Simulation summary

Crystal & Space group & System & Method & Remark & Density of states within about 0.2 eV of the Fermi level [states/eV per atom] \\
\hline
AgPd$_{2}$Mg$_{7}$ & P3m1 & (11$\bar{2}$0) slab, 9.2 Å thick film & vdW-DF-C09 & doubtful & 0.405 \\
Ta2NbWC2 & P3m1 & (11-20) surface, 4.6 Å film & r2SCAN+SOC & - & 0.708 \\
CoIrTa & P6$_{3}$/mmc & (10$\bar{1}$0) slab, 11.0 Å thick film & N12 & - & 0.757 \\
Al$_{4}$RhIr$_{3}$ & I4/mmm & (100) slab, 8.4 Å thick film & DFT-r2SCAN & - & 0.397 \\